Calculated properties

[r2SCAN] aluminum(III) oxide (R3̄c), brittle cleavage on a (011̄2) plane containing an interstitial hydrogen layer, corundum-type structure, 2.05 H per nm² or 1 per 2 primitive cells of the plane, neutral cell, cut between atomic planes 1.35 Å apart, with O outermost on both sides: decohesion stress at 2.2 Å opening without atomic relaxation = 3.64 GPa
[r2SCAN] copper (Fm3̄m), (100) cleavage with Ga replacing Cu atoms at the fracture plane, gallium sheet concentration 3.92/nm², equivalent to 1 in every 4 primitive planar cells, neutral supercell, split at an interlayer distance of 1.79 Å: decohesion stress at 0.25 Å opening without atomic relaxation = 16.9 GPa, decohesion stress at 0.45 Å opening without atomic relaxation = 21.5 GPa, decohesion stress at 0.55 Å opening without atomic relaxation = 21.7 GPa, decohesion stress at 0.65 Å opening without atomic relaxation = 21.6 GPa, decohesion stress at 0.9 Å opening without atomic relaxation = 18.9 GPa, decohesion stress at 1.4 Å opening without atomic relaxation = 11.4 GPa
[r2SCAN] ZnS (P63mc), cleavage on the (0001) plane, wurtzite structure, cut between atomic planes 2.34 Å apart, with Zn outermost on one side and S on the other: decohesion stress at 0.15 Å opening without atomic relaxation = 9.44 GPa, decohesion stress at 0.3 Å opening without atomic relaxation = 14.3 GPa, decohesion stress at 0.45 Å opening without atomic relaxation = 16.4 GPa, decohesion stress at 0.6 Å opening without atomic relaxation = 17.2 GPa, decohesion stress at 0.64 Å opening without atomic relaxation = 17.0 GPa, decohesion stress at 0.8 Å opening without atomic relaxation = 16.8 GPa